{"formula": "2H-CuInO2", "sg": "P63/mmc", "case": "(11-20) surface, 6.7 Å film", "xc": "PBE", "surface energy σ [J m-2]": 0.8}
{"formula": "ZrTa4C5", "sg": "Immm", "case": "(010) surface, 4.5 Å film", "xc": "PBE", "surface energy σ [J m-2]": 1.7}
{"formula": "CoCu₄ (100)", "sg": "No. 12", "case": "11.0 Å thick layer", "xc": "PBEsol", "surface energy σ [J m-2]": 2.1}
{"formula": "W₂MoN₃ (101̄0)", "sg": "No. 189", "case": "17.2 Å thick layer", "xc": "PBE", "surface energy σ [J m-2]": 1.9}